Computed values

Compound	Case	Theory	Remark	Lower limit of log10 of the uptake rate on TiN(100) over that on SiO2 (400 °C)	Upper limit of log10 of the uptake rate on TiN(100) over that on SiO2 (400 °C)
adsorbate-free TiN(100) paired with non-crystalline SiO2 bearing 4.1 OH per square nanometre	initial uptake of MoCl5 after the inhibitor pyridine (100 Pa; a layer with a one-molecule gap in each cell wherever it stays), precursor partial pressure 10 Pa	transition-state theory on rev-vdW-DF2//r2SCAN+rVV10 (no better than guessing on published processes)	this method missed its lab check on sticking probabilities; first steps on ideal surfaces, not a film's selectivity; one patch of a glass that a learned potential made; the limits are for a further step that takes 1 s or no time; the slab has a lower form; this approach missed its lab check on selectivity; uptake on SiO2 may be too low; uptake on TiN(100) may be too high	-7.2	2.5